Simulation summary

With DFT-r2SCAN, we obtain for Zr$_3$Co$_2$Au (space group P4/mmm, no. 123) an electronic density of states near the Fermi level (within about 0.4 eV) of 0.692 states/eV per atom, a spin polarisation of the electronic states near the Fermi level of 31.89 % and a largest single-site spin moment (m$_{max}$) of 1.371 μ_B.
With DFT-HSE06, we obtain for the (100) facet of La$_2$AgCu (space group Pmn2$_1$, no. 31) (film 9.4 angstroms in thickness) an electronic density of states near the Fermi level (within about 0.2 eV) of 0.860 states/eV per atom.
Calculations on the (10$\bar{1}$0) facet of TaMo$_5$ (space group P$\bar{3}$m1, no. 164) (film 3.9 angstroms in thickness) with EAM (force field) yield a surface energy σ of 2.54 J/m².
Calculations on a neutral vacancy on the Zn sublattice (next to 7 Ca, 1 Sr and 6 Zn) in SrCa$_5$Zn$_6$ (space group C2/m, no. 12) (vs. pure elements, 36 atoms/cell) with DFT-PBEsol yield an E$_f$ of 0.67 eV.